| compound | system | method | remark | result |
|---|---|---|---|---|
| hydroxylated monoclinic ZrO2 (-111) facet with 4.5 μ-OH groups per nm² | surface O atom (bonded to Zr, and to Hf of the adsorbate; accepting an H bond from O; 0.4 Å above the adsorbate-free surface's top heavy atom) beside the adsorbed product of the step O-Hf(NMe2)3* + H2O → O-Hf(NMe2)2(OH)* + HNMe2 (earlier: Hf(NMe2)4 binds at O-H and loses NMe2 as HNMe2), surface coverage 0.75 nm⁻² | r2SCAN ΔSCF on r2SCAN+rVV10 geometries | its lab check passed, but had no case like this; the product may have lower forms | binding energy Eb of the oxygen 1s level with respect to the vacuum level of the surface without adsorbates (calibrated to one measured line) 534.59 eV; oxygen 1s core-electron binding energy shift (ΔCEBE) from the same level in the substrate -0.07 eV; initial-state contribution to the O 1s core-level shift relative to the substrate peak -0.18 eV; final-state contribution to the O 1s core-level shift relative to the substrate peak 0.11 eV |
| 4H-SiC(000-1), with one H on each top C atom | O atom (bonded to C and Si of the surface) of adsorbed atomic O, coverage 1.02 per nm² | PBEsol ΔSCF on r2SCAN+rVV10 geometries | at best metastable, as a reacted form is lower; a bond of the surface opens | binding energy Eb of the oxygen 1s level with respect to the vacuum level of the surface without adsorbates (calibrated to one measured line) 534.77 eV |
| ZnO(0001) (wurtzite, hydroxylated, 5.6 bridging OH/nm²) | O atom (in CH4GaO; bonded to H and Ga, and to Zn of the surface) of the adsorbed product of the step O-GaMe2* + H2O → O-GaMe(OH)* + CH4 (earlier: GaMe3 binds at O-H and loses Me as CH4), surface coverage 0.92 nm⁻² | HSE06 ΔSCF on r2SCAN+rVV10 geometries | its lab check passed, but had no case like this; the slab has an unscreened polarization field; the slab's own field lowers the top's lines by roughly 0.2 eV against the substrate's; the product may have lower forms | binding energy Eb of the oxygen 1s level with respect to the vacuum level of the surface without adsorbates (calibrated to one measured line) 535.01 eV; oxygen 1s core-electron binding energy shift (ΔCEBE) from the same level in the substrate 1.89 eV |
| hydroxylated hexagonal La2O3(0001) (10.0 OH/nm²) | O atom (in C8H20N2OTa; bonded to H and Ta; accepting an H bond from O) of the adsorbed product of the step O-Ta(NtBu)(NEt2)2* + H2O → O-Ta(NtBu)(NEt2)(OH)* + HNEt2 (earlier: Ta(NtBu)(NEt2)3 binds at O-H and loses NEt2 as HNEt2), surface coverage 0.83 nm⁻² | HSE06 ΔSCF on r2SCAN+rVV10 geometries | its lab check passed, but had no case like this; one of several forms of this termination; the surface is metastable, as it has a lower form; the product may have lower forms; a little less sure, as it converged slowly | binding energy Eb of the oxygen 1s level with respect to the vacuum level of the surface without adsorbates (calibrated to one measured line) 535.34 eV |